{"compound": "pristine MgO(100)", "system": "Si atom (in H9NSi3; bonded to 3 H and N) of reacted trisilylamine (rearranged), surface coverage 0.71 nm⁻²", "method": "r²SCAN+rVV10", "remark": "other products may be lower", "shortest bond length Si-H [Å]": 1.48, "longest bond length Si-H [Å]": 1.50, "bond length Si-N [Å]": 1.72, "height above the adsorbate-free surface's top heavy atom [Å]": 3.1}
{"compound": "bare β-Si3N4(0001)", "system": "Si atom (in SiH3; bonded to 3 H, and to N of the surface) of reacted SiH4 (split into SiH3 (on N and Si) and H (on Si)), coverage 0.67 per nm²", "method": "r²SCAN+rVV10", "remark": "the surface is metastable, as it has a lower form; other products may be lower", "shortest bond length Si-H [Å]": 1.47, "longest bond length Si-H [Å]": 1.59, "bond length Si-N (to the surface) [Å]": 1.70, "height above the adsorbate-free surface's top heavy atom [Å]": 1.2}
{"compound": "amorphous InGaZnO4 with 6.9 OH per nm²", "system": "Si atom (in SiH2; bonded to 2 H, and to 2 O of the surface) of reacted SiH2I2 (split into SiH2 (on O), I (on Zn) and I (on In)), coverage 0.86 per nm²", "method": "r²SCAN+rVV10", "remark": "one small patch, and a learned potential made the glass; the surface is metastable, as it has a lower form; other products may be lower", "shortest bond length Si-H [Å]": 1.48, "longest bond length Si-H [Å]": 1.49, "shortest bond length Si-O (to the surface) [Å]": 1.61, "longest bond length Si-O (to the surface) [Å]": 1.68, "height above the adsorbate-free surface's top heavy atom [Å]": 0.8}
{"compound": "pristine TiN(100)", "system": "Si atom (in H9NSi3; bonded to 3 H and N) of reacted trisilylamine (rearranged), surface coverage 0.86 nm⁻²", "method": "r²SCAN+rVV10", "remark": "other products may be lower", "shortest bond length Si-H [Å]": 1.48, "longest bond length Si-H [Å]": 1.51, "bond length Si-N [Å]": 1.73, "height above the adsorbate-free surface's top heavy atom [Å]": 3.0}
{"compound": "bare Cu(111)", "system": "Si atom (bonded to 3 H, and to 3 Cu of the surface) of intact adsorbed SiH3, coverage 1.14 per nm²", "method": "r²SCAN+rVV10", "shortest bond length Si-H [Å]": 1.49, "longest bond length Si-H [Å]": 1.58, "shortest bond length Si-Cu (to the surface) [Å]": 2.39, "longest bond length Si-Cu (to the surface) [Å]": 2.44, "height above the adsorbate-free surface's top heavy atom [Å]": 2.0}
{"compound": "bare (-111) surface of monoclinic ZrO2", "system": "Si atom (in SiH3; bonded to 3 H, and to O of the surface) of reacted trisilylamine (split into SiH3 (on O) and H6NSi2 (on Zr)), surface coverage 0.75 nm⁻²", "method": "r²SCAN+rVV10", "remark": "other products may be lower", "shortest bond length Si-H [Å]": 1.48, "longest bond length Si-H [Å]": 1.49, "bond length Si-O (to the surface) [Å]": 1.64, "height above the adsorbate-free surface's top heavy atom [Å]": 1.5}
{"compound": "H-terminated Si(100)-(2×1) (one H per dimer atom)", "system": "Si atom (bonded to 3 H) of intact adsorbed SiH2, surface coverage 0.85 nm⁻²", "method": "r²SCAN+rVV10", "remark": "at best metastable, as a reacted form is lower", "shortest bond length Si-H [Å]": 1.52, "longest bond length Si-H [Å]": 1.63, "height above the adsorbate-free surface's top heavy atom [Å]": 2.1}
{"compound": "clean C54 TiSi2(001) surface", "system": "Si atom (in H7NSi3; bonded to 3 H and N, and to Ti of the surface) of reacted trisilylamine (split into H8NSi3 (on Si and Ti) and H (on Si and Ti)), surface coverage 0.64 nm⁻²", "method": "r²SCAN+rVV10", "remark": "the thin slab distorts; the surface is metastable, as it has a lower form; other products may be lower", "shortest bond length Si-H [Å]": 1.47, "longest bond length Si-H [Å]": 1.54, "bond length Si-N [Å]": 1.73, "bond length Si-Ti (to the surface) [Å]": 2.82, "height above the adsorbate-free surface's top heavy atom [Å]": 2.9}
{"compound": "hydroxylated (-111) face of monoclinic-phase HfO2 bearing 2.3 terminal and 2.3 bridging OH groups per square nanometer", "system": "Si atom (bonded to 2 H and 2 N, and to O of the surface) of intact adsorbed SiH2(NHtBu)2, surface coverage 0.76 nm⁻²", "method": "r²SCAN+rVV10", "shortest bond length Si-H [Å]": 1.47, "longest bond length Si-H [Å]": 1.50, "shortest bond length Si-N [Å]": 1.89, "longest bond length Si-N [Å]": 1.98, "bond length Si-O (to the surface) [Å]": 1.73, "height above the adsorbate-free surface's top heavy atom [Å]": 0.7}
{"compound": "bare NiSi(010), in the setting Pnma, whose b is the shortest axis", "system": "Si atom (in SiH3; bonded to 3 H, and to 2 Ni and Si of the surface) of reacted SiH3Cl (split into SiH3 (on Ni and Si) and Cl (on Si)), coverage 0.89 per nm²", "method": "r²SCAN+rVV10", "remark": "the thin slab distorts; the surface is metastable, as it has a lower form; other products may be lower", "shortest bond length Si-H [Å]": 1.49, "longest bond length Si-H [Å]": 1.65, "shortest bond length Si-Ni (to the surface) [Å]": 2.32, "longest bond length Si-Ni (to the surface) [Å]": 2.48, "bond length Si-Si (to the surface) [Å]": 2.34, "height above the adsorbate-free surface's top heavy atom [Å]": 1.7}
{"compound": "bare CoSi2(111), ending in a Si-Co-Si trilayer", "system": "Si atom (bonded to 3 H and N; one of 3 alike) of intact adsorbed trisilylamine, coverage 0.91 per nm²", "method": "r²SCAN+rVV10", "remark": "at best metastable, as a reacted form is lower", "shortest bond length Si-H [Å]": 1.47, "longest bond length Si-H [Å]": 1.49, "bond length Si-N [Å]": 1.82, "height above the adsorbate-free surface's top heavy atom [Å]": 2.9}
{"compound": "gaseous bis(tert-butylamino)silane (SiH2(NHtBu)2)", "system": "Si atom (bonded to 2 H and 2 N), single molecule in vacuum", "method": "r²SCAN+rVV10", "shortest bond length Si-H [Å]": 1.48, "longest bond length Si-H [Å]": 1.49, "shortest bond length Si-N [Å]": 1.71, "longest bond length Si-N [Å]": 1.72}
{"compound": "non-crystalline Al2O3 carrying 7.2 OH per nm² of surface", "system": "Si atom (in SiH2; bonded to 2 H, and to O and Al of the surface) of reacted SiH2 (turned into H3OSi (with OH from the slab, on Al)), surface coverage 0.90 nm⁻²", "method": "r²SCAN+rVV10", "remark": "one small patch, and a learned potential made the glass; the surface is metastable, as it has a lower form; other products may be lower", "shortest bond length Si-H [Å]": 1.49, "longest bond length Si-H [Å]": 1.51, "bond length Si-O (to the surface) [Å]": 1.70, "bond length Si-Al (to the surface) [Å]": 2.46, "height above the adsorbate-free surface's top heavy atom [Å]": 0.0}
{"compound": "OH- and H-passivated Ge(100)-2×1 (one of each per dimer, OH lining one side of the row and H the other)", "system": "Si atom (in SiH3; bonded to 3 H, and to O of the surface) of the adsorbed product of the step O-H* + SiH3(NiPr2) → O-SiH3* + HNiPr2, surface coverage 0.78 nm⁻²", "method": "r²SCAN+rVV10", "remark": "the product may have lower forms", "shortest bond length Si-H [Å]": 1.48, "longest bond length Si-H [Å]": 1.49, "bond length Si-O (to the surface) [Å]": 1.64, "height above the adsorbate-free surface's top heavy atom [Å]": 0.4}
{"compound": "pristine RuAl(110)", "system": "Si atom (bonded to 3 H and N) of intact adsorbed SiH3(NMe2), surface coverage 1.00 nm⁻²", "method": "r²SCAN+rVV10", "remark": "at best metastable, as a reacted form is lower", "shortest bond length Si-H [Å]": 1.48, "longest bond length Si-H [Å]": 1.49, "bond length Si-N [Å]": 1.79, "height above the adsorbate-free surface's top heavy atom [Å]": 3.2}
{"compound": "adsorbate-free Co(0001)", "system": "Si atom (in SiH3; bonded to 3 H, and to 3 Co of the surface) of reacted SiH4 (split into SiH3 (on Co) and H (on Co)), surface coverage 1.19 nm⁻²", "method": "r²SCAN+rVV10", "remark": "other products may be lower", "shortest bond length Si-H [Å]": 1.48, "longest bond length Si-H [Å]": 1.69, "bond length Si-Co (to the surface) [Å]": 2.25, "height above the adsorbate-free surface's top heavy atom [Å]": 1.8}